Calculated properties

MoNi3Cu4O8 in R-3m, no. 166; r²SCAN (remark: the magnetic order is undecided); largest atomic magnetic moment: 1.55 μB; saturation magnetization: 0.39 T; abs((N_↑ − N_↓)/(N_↑ + N_↓)) at EF: 100 %; min(E_non-FM) − EFM: 4 meV per magnetic atom
Rb2In2TeS3 in C2/c; r2SCAN+rVV10; magnetic moment: 0.0 Bohr magnetons per atom
Ag2Be17S18 in P-421m, temperature: 300; r²SCAN; isotope-pure κph at T = 300 K, averaged over directions (BTE, r2SCAN): 12.19 W/m·K; 4ph scattering rate Γ_4ph normalised by the total rate for heat-carrying modes at 300 K (BTE with r2SCAN force constants): 14.0 %; r2SCAN BTE mean free path Λ50 at 50% thermal conductivity accumulation at 300 K: 19.6 nm
NaLa2FeO6 in P21/c; r2SCAN+U; density: 6.00 g/cm3; energy above the convex hull of competing phases: 9 meV atom⁻¹
Mo3V2O14 in P2/c, no. 13; r2SCAN+U; density: 3.80 g/cm3; energy above the convex hull of competing phases: 40 meV atom⁻¹
V2MnO6 in Pbcn, no. 60; r2SCAN+U; shear modulus: 62 GPa; Young's modulus of elasticity: 160 GPa
SnMgAg2Se4 in Pc, no. 7, temperature: 300; r²SCAN; r2SCAN-BTE phonon thermal conductivity at 300 K, maximised over all directions: 0.57 W/m·K; isotope-pure κph at T = 300 K, averaged over directions (BTE, r2SCAN): 0.51 W/m·K; 4ph scattering rate Γ_4ph normalised by the total rate for heat-carrying modes at 300 K (BTE with r2SCAN force constants): 33.1 %; r2SCAN BTE mean free path Λ50 at 50% thermal conductivity accumulation at 300 K: 24.2 nm; r2SCAN phonon thermal conductivity in the a direction at 300 K from Boltzmann transport theory: 0.52 W/m·K; b-axis κl at T = 300 K obtained by solving the BTE with the r²SCAN functional: 0.45 W/m·K
Sc2HfTi6 in P6/mmm; r²SCAN; volume per atom: 19 Å³/atom
ZnO; HSE; calculated band gap Eg: 2.5 eV; vs lab value: band gap = 3.44 eV
VAlO4 in Cmm2, no. 35; r²SCAN; bulk elastic modulus: 208 GPa
TaON in P21/c; r²SCAN; bulk elastic modulus: 221 GPa
CuPb4Se4Cl in P3m1, no. 156, wavelength: 248; HSE06 with independent particles; linear absorption coefficient at a wavelength of 248 nm from HSE06 hybrid-functional bands: 126.89 per μm; electronic contribution to the relative permittivity from HSE06 bands at the independent-particle level: 11.80
VBiO4 in Pnc2, no. 30; r2SCAN, static, by perturbation theory; powder-averaged static SHG coefficient: 12.57 pm/V; largest static nonlinear optical coefficient d for parallel polarisations: 16.87 pm/V
V7SbO20 in P1; r2SCAN+rVV10; shear modulus: 76 GPa; Young's modulus of elasticity: 191 GPa
NiCeNa2O4 in P4_122, no. 91; r2SCAN+U; volume per atom: 12 Å³/atom
Mg8TiSn7N16 in P1; Meep, on r2SCAN with the gap of HSE06; wire-grid PER at 193 nm: 37.8 dB; WGP transmittance at 193 nm: 25 %
Nb2TaYO6 in C222_1, no. 20, temperature: 300; r²SCAN; r2SCAN-BTE phonon thermal conductivity at 300 K, maximised over all directions: 25.88 W/m·K; isotope-pure κph at T = 300 K, averaged over directions (BTE, r2SCAN): 20.42 W/m·K; 4ph scattering rate Γ_4ph normalised by the total rate for heat-carrying modes at 300 K (BTE with r2SCAN force constants): 2.7 %; r2SCAN BTE mean free path Λ50 at 50% thermal conductivity accumulation at 300 K: 70.2 nm; r2SCAN phonon thermal conductivity in the a direction at 300 K from Boltzmann transport theory: 25.86 W/m·K; b-axis κl at T = 300 K obtained by solving the BTE with the r²SCAN functional: 25.88 W/m·K
Au5Na3S4 in Ccc2, no. 37; r²SCAN; magnetic moment: 0.0 Bohr magnetons per atom
Al2KGeAs in Pnma, no. 62; r2SCAN+rVV10; r2SCAN phonon thermal conductivity in the a direction at 300 K from Boltzmann transport theory: 5.06 W/m·K; b-axis κl at T = 300 K obtained by solving the BTE with the r²SCAN functional: 8.71 W/m·K; r2SCAN BTE lattice thermal conductivity along c at 300 K: 3.64 W/m·K; r2SCAN BTE mean free path Λ50 at 50% thermal conductivity accumulation at 300 K: 35.0 nm; isotope-pure κph at T = 300 K, averaged over directions (BTE, r2SCAN): 5.91 W/m·K; 4ph scattering rate Γ_4ph normalised by the total rate for heat-carrying modes at 300 K (BTE with r2SCAN force constants): 11.7 %
SnGe7B24 in Cm, no. 8; r²SCAN; r2SCAN-calculated ε_inf: 10.80
MnS (11-20) surface in P6_3/mmc, no. 194; r2SCAN+U; γ_surf: 0.7 J m⁻²
SiC in Pbam, no. 55; HSE; formation energy: -0.2 eV/atom; vs lab value: SiC (β, cubic, F-43m): formation enthalpy = -65.3 kJ/mol (298 K)
Ga2SrBa4Li2P4H2S2 (001) surface in Imm2, no. 44; r²SCAN (remark: may be polar); γ_surf: 1.7 J m⁻²
Be3Co4Ti in P4/mmm, no. 123; r²SCAN; volume per atom: 10 Å³/atom
orthorhombic TiBaO3; r²SCAN; magnetic moment: 0.0 Bohr magnetons per atom
V3Bi2Cs3O12 in R3c, no. 161; r²SCAN; volume per atom: 21 Å³/atom
Y3Te2Se2 in C2/m, start: r²SCAN; G0W0@r2SCAN; excited-electron lifetime at 2 eV from one-shot GW: 3.4 fs; single-shot GW inelastic MFP of excited electrons at 2 eV: 1.2 nm; G0W0 hole lifetime at 2 eV: 15.5 fs; hot-hole inelastic mean free path λh at 2 eV from one-shot GW: 4.1 nm; single-shot GW inelastic MFP of excited electrons at 5 eV: 0.7 nm
Rb4HgGa12Sb6P4 in I-43m, temperature: 300; Boltzmann equation in r2SCAN; mean fractional phonon linewidth at T = 300 K from r²SCAN Boltzmann transport calculations: 0.94 %
2H-WS2 in P63/mmc; HSE; calculated band gap Eg: 1.6 eV; vs lab value: band gap = 1.35 eV (2H, bulk)
YAgCu4O8 in I-4, temperature: 900, bands: hse06, carriers: electrons, doping: 19; AMSET without the carriers' screening of phonons (r2SCAN's bands fitted to HSE06's, with spin-orbit coupling); AMSET-calculated electron mobility μe at 900 K: 5 cm²/Vs; AMSET electron mobility along the second-best axis at 900 K: 6 cm²/Vs; polar optical phonon (POP) fraction of intrinsic electron scattering at 900 K: 90 %; Fröhlich scattering rate for electrons in the pristine material at 900 K: 128.2 per ps; μn from AMSET at 900 K and 10¹⁹ electrons/cm³: 5 cm²/Vs; σ (AMSET, ne = 10¹⁹ cm⁻³, T = 900 K): 7 S/cm
L10 IrTa; GGA-PBEsol; density: 19.85 g/cm3; energy above the convex hull of competing phases: -4 meV atom⁻¹; DOS(EF): 0.70 per eV per atom
Nb4ScC4N in P3m1, no. 156; r²SCAN; bulk elastic modulus: 285 GPa